DFT results

compound  space group  system  method  remark  result
MgH2  Imma  started as C2/m  GW (G0W0 from LDA)  -  theoretical energy gap 5.19 eV
rhombohedral BiFeO₃  -  under biaxial strain of -2.25% in the (0001) plane, other dimensions fixed  PBE  doubtful  electron effective mass 6.77 m_e
orthorhombic CoSi  #62  -  PET-OMat-S (machine-learned potential)  -  volume 11.7 Å^3/atom
hexagonal Al₂BN₃  #186  -  PET-MAD-S 1.6 (machine-learned potential)  -  volume 9.0 Å^3/atom